Calculated properties

cubic MgHfRuRh [F4̄3m]
functional: r2SCAN
enthalpy of formation: -0.66 eV/atom

Rh4AuAl5 [P4/mmm]
functional: r2SCAN
worst-axis resistivity scaling figure of merit ρ0 × λ: 16.5 ×10⁻¹⁶ Ω m²

orthorhombic YSc₂RhIn₃Ge₂ [Amm2]
functional: r2SCAN
enthalpy of formation: -0.73 eV/atom

monoclinic Ga₄SnSe₇ [Pc]
functional: r²SCAN with spin–orbit coupling
energy separation of the spin-split valence bands: 14 meV
valence-band spin-splitting coefficient α: 0.07 eV Å
spin splitting of the conduction band: 0.00 meV
conduction-band spin-splitting constant α: 0.13 eV Å

CaCuSi2 [P21/m]
functional: r2SCAN
stiffness coefficient c44: 75.3 GPa
stiffness coefficient c55: 48.0 GPa
stiffness coefficient c66: 60.8 GPa
stiffness coefficient c15: -12.8 GPa
stiffness coefficient c25: 11.0 GPa
stiffness coefficient c35: -7.0 GPa

hexagonal Sc₆CoP₂ [P6̄2m]
functional: r2SCAN
reflection dip wavelength λ_dip: 430 nm
reflectivity at the dip: 35 %

cubic Hf₄C₃N [Pm3̄m]
functional: r2SCAN
interband ε2 at 3 eV: 8.5
interband ε2 at 5 eV: 8.3

orthorhombic Y₄AgTe₃ [Cmmm]
functional: r²SCAN+rVV10
N(EF) including spin-orbit coupling: 0.66 per eV per atom